r²SCAN run on spinel HgAl2S4 (remark: without LO-TO splitting) finished: maximum zone-center phonon frequency (no LO-TO splitting) = 432 cm-1
r²SCAN run on As1 Bi1 Ca2 O6 [Cmc21] (remark: without LO-TO splitting) finished: maximum zone-center phonon frequency (no LO-TO splitting) = 827 cm-1
r²SCAN+rVV10 run on tetragonal FeSe (remark: without LO-TO splitting) finished: maximum zone-center phonon frequency (no LO-TO splitting) = 277 cm-1
r²SCAN+U run on Ba1 Fe1 La1 O6 Ti1 [F-43m] (remark: has imaginary modes; without LO-TO splitting) finished: maximum zone-center phonon frequency (no LO-TO splitting) = 777 cm-1
r²SCAN+rVV10 run on orthorhombic LiInSe2 (remark: without LO-TO splitting) finished: maximum zone-center phonon frequency (no LO-TO splitting) = 358 cm-1
r²SCAN+rVV10 run on Mn1 S4 Si1 [C2/m] (remark: without LO-TO splitting) finished: maximum zone-center phonon frequency (no LO-TO splitting) = 476 cm-1
r²SCAN+rVV10 run on Ca1 Cd1 P2 Sr1 [Cmc21] (remark: without LO-TO splitting) finished: maximum zone-center phonon frequency (no LO-TO splitting) = 290 cm-1
r²SCAN run on γ-P3N5 (remark: without LO-TO splitting) finished: maximum zone-center phonon frequency (no LO-TO splitting) = 1194 cm-1
r²SCAN run on F6 Ga1 Nb1 [P312] (remark: has imaginary modes; without LO-TO splitting) finished: maximum zone-center phonon frequency (no LO-TO splitting) = 660 cm-1
r²SCAN run on B2 Cs1 Nb1 O6 [Pmn21] (remark: without LO-TO splitting) finished: maximum zone-center phonon frequency (no LO-TO splitting) = 1519 cm-1
r²SCAN run on Al1 Ga1 S4 Zn1 [I-4] (remark: without LO-TO splitting) finished: maximum zone-center phonon frequency (no LO-TO splitting) = 447 cm-1
r²SCAN run on Gd1 O4 Ru1 [P-1] (remark: without LO-TO splitting) finished: maximum zone-center phonon frequency (no LO-TO splitting) = 756 cm-1
r²SCAN run on CaTi4(PO4)6 [R-3] (remark: without LO-TO splitting) finished: maximum zone-center phonon frequency (no LO-TO splitting) = 1221 cm-1
r²SCAN+U run on Ca2 Mn1 O6 V1 [P21/m] (remark: has imaginary modes; without LO-TO splitting) finished: maximum zone-center phonon frequency (no LO-TO splitting) = 781 cm-1
r²SCAN run on Ca1 N2 [I4/mmm] (remark: without LO-TO splitting) finished: maximum zone-center phonon frequency (no LO-TO splitting) = 1520 cm-1
r²SCAN run on CaAg2SiF8 [P2/m] (remark: has imaginary modes; without LO-TO splitting) finished: maximum zone-center phonon frequency (no LO-TO splitting) = 753 cm-1
r²SCAN+rVV10 run on ordered HgSe0.25S0.75 [Pmn21] (remark: without LO-TO splitting) finished: maximum zone-center phonon frequency (no LO-TO splitting) = 280 cm-1
r²SCAN+U run on Mg3 Ni5 O8 [R-3m] (remark: without LO-TO splitting) finished: maximum zone-center phonon frequency (no LO-TO splitting) = 564 cm-1
r²SCAN run on Al1 C2 V3 [P63/mmc] (remark: without LO-TO splitting) finished: maximum zone-center phonon frequency (no LO-TO splitting) = 705 cm-1
r²SCAN+rVV10 run on Ga1 Se2 [P-1] (remark: has imaginary modes; without LO-TO splitting) finished: maximum zone-center phonon frequency (no LO-TO splitting) = 312 cm-1
r²SCAN+rVV10 run on Na3 Sc1 Se6 Y2 [C2/m] (remark: without LO-TO splitting) finished: maximum zone-center phonon frequency (no LO-TO splitting) = 248 cm-1
r²SCAN run on Ca1 Nb1 O6 Sb1 [P-31c] (remark: without LO-TO splitting) finished: maximum zone-center phonon frequency (no LO-TO splitting) = 714 cm-1
r²SCAN+U run on O3 Sc1 V1 [R-3] (remark: without LO-TO splitting) finished: maximum zone-center phonon frequency (no LO-TO splitting) = 671 cm-1
r²SCAN run on Ge1 O6 Sr1 Te1 [P-31c] (remark: without LO-TO splitting) finished: maximum zone-center phonon frequency (no LO-TO splitting) = 739 cm-1
r²SCAN+rVV10 run on Se4 Sn2 Zn1 [C2] (remark: without LO-TO splitting) finished: maximum zone-center phonon frequency (no LO-TO splitting) = 229 cm-1
r²SCAN+rVV10 run on Au2 Ba1 Ge1 S2 Se2 [C2] (remark: without LO-TO splitting) finished: maximum zone-center phonon frequency (no LO-TO splitting) = 368 cm-1
PBEsol+U run on CrSnRuO6 [P42nm] (remark: without LO-TO splitting) finished: maximum zone-center phonon frequency (no LO-TO splitting) = 742 cm-1
r²SCAN run on C1 Ca1 F1 K1 O3 [P-6m2] (remark: without LO-TO splitting) finished: maximum zone-center phonon frequency (no LO-TO splitting) = 1474 cm-1
r²SCAN run on Lu1 O3 Rh1 [Pnma] (remark: without LO-TO splitting) finished: maximum zone-center phonon frequency (no LO-TO splitting) = 617 cm-1
r²SCAN+rVV10 run on CdC10N2H8Br2 [Cmmm] (remark: has imaginary modes; without LO-TO splitting) finished: maximum zone-center phonon frequency (no LO-TO splitting) = 3204 cm-1
r²SCAN+rVV10 run on Ni1 P2 Se6 [C2] (remark: without LO-TO splitting) finished: maximum zone-center phonon frequency (no LO-TO splitting) = 514 cm-1
r²SCAN run on NdPd3S4 [Pm-3n] (remark: without LO-TO splitting) finished: maximum zone-center phonon frequency (no LO-TO splitting) = 353 cm-1